Calculated properties

- gallium arsenide, V_As-N_As complex, net spin 0 μB at charge +3 and 1 μB at charge +2: HSE (remark: one charge is never the lowest (negative U)) E(3+/2+) - E_VBM 0.27 eV, E_CBM - E(3+/2+) 1.08 eV